1. amorphous SiO2 of ordinary density, built by bond switching, reaction Si-O + HF → Si-F + H-O of one molecule with one Si-O bond, at one 1.63 Å bond picked as typical, with the attacked Si bonded to 4 O, and the leaving O to 2 Si at an angle of 130° to the bond: rev-vdW-DF2 on r2SCAN+rVV10 geometries (remark: barely checked against measurements; the glass is a bond-switching model; probably about 0.2 eV too low, to judge by coupled cluster on molecules) transition-state energy relative to the gas-phase molecule and pristine glass 1.02 eV, activation barrier ΔE‡ referenced to the molecule's most stable precursor state at the bond 1.41 eV
2. clean Ru(0001), reaction [C2H3O2]* + HfI4 → I* + [C2H3O2]HfI3* at a full inhibitor layer of acetic acid (bound by AcOH → C2H3O2* + ½ H2; 7.6 per nm²), 1.57 nm² cell: r2SCAN+rVV10 (remark: not checked against measurements) ETS − E(separated reactants) 1.25 eV, surface reaction barrier starting from the adsorbed state 1.73 eV